First-principles data

Task: estimate the ωB97M-V/SMD//B3LYP-D4 with no outer waters result for the aqueous [PtCl4(OH)2]²⁻ ion (octahedral, singlet).
Answer: smallest Pt–Cl Wiberg bond index (WBI) 0.44, highest Wiberg bond index (WBI) between Pt and Cl 0.47 and Wiberg bond index (WBI) between Pt and the hydroxo ligand 0.49